r2SCAN meta-GGA gives LuRu3C (space group Pm-3m) (+1.2% biaxial strain in the (110) plane) a density of 11.58 g cm⁻³, a mean nearest-neighbour distance of 2.226 Å, a minimum distance from Lu to its nearest neighbors of 2.880 Å, a longest Lu–neighbour distance in the first coordination sphere of 2.938 Å and an out-of-plane strain normal to (110) of -0.807 %.
DFT (PBE) gives NbSi7C8 (space group P3m1, No. 156) an average volume per atom of 11.0 Å^3/atom.
GFN1-xTB (tight binding) predicts that InGaAlP3 (space group Imm2, No. 44) has a lowest optical phonon frequency at Γ (imaginary shown as negative) of 66.54 cm^-1.
DFT (PBEsol) gives NiIrGe (space group P4/nmm, No. 129) an electronic DOS in a window of about ±0.2 eV centered on the Fermi energy of 0.894 states/eV per atom.
r²SCAN+rVV10+SOC predicts that Zr3Ta3Al2C4 (space group P3m1, No. 156) (on the lattice of Ti3Ta3Al2C4) has a calculated energy band gap of 0.00 eV.
optB88-vdW predicts that Ba3HfTi2O9 (space group Amm2, No. 38) (remark: doubtful: it includes the strain energy of another functional's geometry) has a formation energy from the elements of -3.66 eV atom⁻¹.
DFT (PBEsol) predicts that GaAl2Sb3 (space group Imm2) (+1.5% uniaxial strain along [010]) (remark: doubtful) has a total (electronic + ionic) dielectric constant of 15.5.
DFT (PBE) predicts that Pb2TiSnO6 (space group Pmm2, No. 25) (+0.75% biaxial strain in the (100) plane) has an electron effective mass m* of 0.59 m_e.
DFT (PBEsol) predicts that InAlO3 (space group R32, No. 155) (+1.6% biaxial strain in the (11-20) plane) has a strain energy of 5.151 meV/atom and an average in-plane normal stress (+ tensile, − compressive) of 4.946 GPa.
GFN1-xTB (tight binding) gives Ge3Si5 (space group P3m1) (-2% biaxial strain in the (0001) plane) a strain energy of 10.40 meV/atom and an average in-plane normal stress (+ tensile, − compressive) of -3.765 GPa.
DFT (PBEsol) gives Hg3AsSe4I (space group P63mc, No. 186) (remark: doubtful) a harmonic mean of the directional hole effective masses of 1.056 m_e.
rev-vdW-DF2 predicts that WNbP2Br2 (space group P-6m2, No. 187) (+0.8% biaxial strain in the (0001) plane) has a cell parameter a of 3.295 Å, a lattice parameter c of 12.47 Å, a density of 7.062 g cm⁻³, a mean nearest-neighbour distance of 2.563 Å, a minimum distance from Br to its nearest neighbors of 2.665 Å and a longest Br–neighbour distance in the first coordination sphere of 2.665 Å.